DFT results

r²SCAN predicts that a Ga atom (bonded to 6 O; to 5 O without the defect; 2.37 Å from the defect) at interstitial H (charge -1; as a hydroxyl; nearest metals Zn at 2.3 Å, Ga at 2.4 Å, Zn at 2.9 Å, Ga at 2.9 Å and Ga at 3.1 Å) in amorphous Ga-Zn oxide (Ga:Zn = 2:1) (remark: not checked against measurements; a learned potential made the glass; metals trap two of the electrons; includes a lasting rearrangement of the glass; without the cell's charged background, about 0.2 eV higher per unit of positive charge; with the core hole its sign may differ) has an initial-state Ga 1s core-level shift (CLS) from the mean Ga binding energy in the defect-free film of -0.77 eV and an initial-state ΔBE(Ga 1s) vs. the same atom without the defect of -0.57 eV.
r²SCAN gives a Ga atom (bonded to 4 O; to 5 O without the defect; 2.61 Å from the defect) at interstitial H (charge -1; as a hydroxyl; nearest metals Ga at 2.4 Å, Ga at 2.5 Å, Ga at 2.6 Å, Ga at 2.6 Å and In at 2.8 Å) in non-crystalline In-Ga oxide of metal composition In:Ga = 1:2 (remark: not checked against measurements; a learned potential made the glass; metals trap two of the electrons, and in HSE06 such forms are almost never as stable as charge +1; includes a lasting rearrangement of the glass; without the cell's charged background, about 0.2 eV higher per unit of positive charge; with the core hole its sign may differ) an initial-state Ga 1s core-level shift (CLS) from the mean Ga binding energy in the defect-free film of 0.14 eV and an initial-state ΔBE(Ga 1s) vs. the same atom without the defect of 0.04 eV.
r²SCAN gives a Ga atom (bonded to 4 O; 2.52 Å from the defect) at an O vacancy (charge +2; the missing O was bonded to 2 Ga and 2 Zn; nearest metals Zn at 2.1 Å, Ga at 2.5 Å, Zn at 2.5 Å, Ga at 3.3 Å and Ga at 3.3 Å) in amorphous In-Ga-Zn oxide (In:Ga:Zn = 1:3:6) (remark: not checked against measurements; a learned potential made the glass; includes a lasting rearrangement of the glass; without the cell's charged background, about 0.2 eV higher per unit of positive charge; with the core hole its sign may differ) an initial-state Ga 1s core-level shift (CLS) from the mean Ga binding energy in the defect-free film of 0.54 eV and an initial-state ΔBE(Ga 1s) vs. the same atom without the defect of 0.52 eV.
r²SCAN predicts that a Ga atom (neighbours O at 1.82, 1.84 and 1.90 Å; H at 1.60 Å; nearest metal Ga at 3.06 Å; 1.6 Å from the defect) at an O vacancy holding one H (charge -1; as H on metal; the missing O was bonded to 2 In and 1 Ga; nearest metals In at 2.0 Å, In at 2.1 Å, Ga at 2.1 Å, Zn at 2.7 Å and Zn at 3.2 Å) in amorphous InGaZnO_x (In/Ga/Zn molar ratio 2/1/1) (remark: not checked against measurements; a learned potential made the glass; it may ionize in a larger cell; metals trap two of the electrons, and in HSE06 such forms are almost never as stable as charge +1; without the cell's charged background, about 0.2 eV higher per unit of positive charge; with the core hole its sign may differ) has an initial-state Ga 1s core-level shift (CLS) from the mean Ga binding energy in the defect-free film of 0.01 eV and an initial-state ΔBE(Ga 1s) vs. the same atom without the defect of 0.03 eV.
r²SCAN gives a Ga atom (bonded to 4 O; 1.99 Å from the defect) at an O vacancy (charge 0; the missing O was bonded to 2 In and 1 Ga; nearest metals In at 1.7 Å, In at 1.9 Å, Ga at 2.0 Å, In at 3.6 Å and In at 3.8 Å) in non-crystalline In-Ga oxide of metal composition In:Ga = 2:1 (remark: not checked against measurements; a learned potential made the glass; with the core hole its sign may differ) an initial-state Ga 1s core-level shift (CLS) from the mean Ga binding energy in the defect-free film of -0.09 eV and an initial-state ΔBE(Ga 1s) vs. the same atom without the defect of 0.18 eV.
r²SCAN gives a Ga atom (neighbours O at 1.83, 1.83 and 1.94 Å; H at 1.55 Å; nearest metal Zn at 2.78 Å; 1.55 Å from the defect) at interstitial H (charge -1; as H on metal; nearest metals Ga at 1.6 Å, Zn at 2.3 Å, Zn at 2.4 Å, Ga at 2.7 Å and Zn at 3.1 Å) in amorphous InGaZnO_x (In/Ga/Zn molar ratio 1/3/2) (remark: not checked against measurements; a learned potential made the glass; usually not the lowest form at this charge; without the cell's charged background, about 0.2 eV higher per unit of positive charge; with the core hole its sign may differ) an initial-state Ga 1s core-level shift (CLS) from the mean Ga binding energy in the defect-free film of 0.07 eV and an initial-state ΔBE(Ga 1s) vs. the same atom without the defect of -0.15 eV.
r²SCAN predicts that a Ga atom (bonded to 4 O; 3.70 Å from the defect) at an O vacancy (charge +2; the missing O was bonded to 2 Ga and 1 Zn; nearest metals Zn at 2.6 Å, Ga at 2.9 Å, Ga at 3.0 Å, Zn at 3.1 Å and Zn at 3.2 Å) in amorphous InGaZnO_x (In/Ga/Zn molar ratio 1/1/2) (remark: not checked against measurements; a learned potential made the glass; includes a lasting rearrangement of the glass; without the cell's charged background, about 0.2 eV higher per unit of positive charge; with the core hole its sign may differ) has an initial-state Ga 1s core-level shift (CLS) from the mean Ga binding energy in the defect-free film of 0.08 eV and an initial-state ΔBE(Ga 1s) vs. the same atom without the defect of 0.15 eV.
r²SCAN predicts that a Ga atom (bonded to 4 O; 3.46 Å from the defect) at an O vacancy with one H 3.0 Å away (charge -1; as H on metal; the missing O was bonded to 3 Ga; the metals nearest to the vacant site are Ga at 1.5 Å, Ga at 1.8 Å, Ga at 2.3 Å, Ga at 3.2 Å and Ga at 3.5 Å) in amorphous-phase Ga2O3 (remark: not checked against measurements; a learned potential made the glass; metals trap two of the electrons; without the cell's charged background, about 0.2 eV higher per unit of positive charge; with the core hole its sign may differ) has an initial-state Ga 1s core-level shift (CLS) from the mean Ga binding energy in the defect-free film of 0.12 eV and an initial-state ΔBE(Ga 1s) vs. the same atom without the defect of 0.10 eV.
r²SCAN predicts that a Ga atom (bonded to 5 O; 3.85 Å from the defect) at an O vacancy holding one H (charge +1; as H on metal; the missing O was bonded to 2 Ga and 1 Zn; nearest metals Ga at 2.0 Å, Ga at 2.0 Å, Zn at 2.6 Å, Ga at 3.1 Å and Ga at 3.3 Å) in non-crystalline Ga-Zn oxide of metal composition Ga:Zn = 5:1 (remark: not checked against measurements; a learned potential made the glass; without the cell's charged background, about 0.2 eV higher per unit of positive charge; with the core hole its sign may differ) has an initial-state Ga 1s core-level shift (CLS) from the mean Ga binding energy in the defect-free film of 0.25 eV and an initial-state ΔBE(Ga 1s) vs. the same atom without the defect of 0.10 eV.
r²SCAN predicts that a Ga atom (bonded to 4 O; to 5 O without the defect; 3.66 Å from the defect) at interstitial H (charge +1; as a hydroxyl; nearest metals Ga at 2.3 Å, In at 2.6 Å, In at 2.7 Å, In at 2.9 Å and In at 2.9 Å) in amorphous InGaZnO_x (In/Ga/Zn molar ratio 2/3/1) (remark: not checked against measurements; a learned potential made the glass; without the cell's charged background, about 0.2 eV higher per unit of positive charge; with the core hole its sign may differ) has an initial-state Ga 1s core-level shift (CLS) from the mean Ga binding energy in the defect-free film of 0.20 eV and an initial-state ΔBE(Ga 1s) vs. the same atom without the defect of 0.08 eV.
r²SCAN gives a Ga atom (bonded to 4 O; 3.90 Å from the defect) at interstitial H (charge -1; as a hydroxyl; nearest metals Ga at 2.3 Å, Ga at 2.5 Å, Ga at 2.5 Å, Zn at 3.0 Å and Zn at 3.5 Å) in non-crystalline Ga-Zn oxide of metal composition Ga:Zn = 1:2 (remark: not checked against measurements; a learned potential made the glass; metals trap two of the electrons, and in HSE06 such forms are almost never as stable as charge +1; without the cell's charged background, about 0.2 eV higher per unit of positive charge; with the core hole its sign may differ) an initial-state Ga 1s core-level shift (CLS) from the mean Ga binding energy in the defect-free film of -0.38 eV and an initial-state ΔBE(Ga 1s) vs. the same atom without the defect of -0.17 eV.
r²SCAN predicts that a Ga atom (with a share of the trapped electrons; neighbours O at 1.87, 1.91 and 1.98 Å; nearest metal In at 2.68 Å; 1.53 Å from the defect) at an O vacancy (charge 0; the missing O was bonded to 2 In, 1 Ga and 1 Zn; nearest metals Ga at 1.5 Å, In at 2.1 Å, In at 2.6 Å, Zn at 2.9 Å and Zn at 3.0 Å) in amorphous InGaZnO_x (In/Ga/Zn molar ratio 3/2/1) (remark: not checked against measurements; a learned potential made the glass; with the core hole its sign may differ) has an initial-state Ga 1s core-level shift (CLS) from the mean Ga binding energy in the defect-free film of 0.13 eV and an initial-state ΔBE(Ga 1s) vs. the same atom without the defect of 0.10 eV.